Computed values

We ran WC on ordered Sn₀.₅Si₀.₅O₂ (Pmmm) (remark: doubtful: it includes the strain energy of another functional's geometry) and found that its E_f is -2.0 eV/atom.

When O₆Sc₃Y (R3̄) is calculated with PBEsol, the E_f is -3.6 eV/atom.

When Al₇Pd₅ (I4mm) is calculated with vdW-DF (remark: doubtful: it includes the strain energy of another functional's geometry), the E_f is -0.6 eV/atom.

We ran WC on MgTiIrIn (F-43m) (remark: doubtful: it includes the strain energy of another functional's geometry) and found that its E_f is -0.4 eV/atom.

We ran r²SCAN on Ti₂C (dititanium carbide) (Pbcn) and found that its E_f is -0.7 eV/atom.

When AuPdSi₂Sr (I4̄m2) is calculated with MACE-MPA-0 (machine-learned potential), the E_f is -0.6 eV/atom.

When GaMgZn (P6₃/mmc) is calculated with r²SCAN, the E_f is -0.1 eV/atom.

We ran vdW-DF3-opt1 on B3P2N (Cmcm) and found that its E_f is -0.3 eV/atom.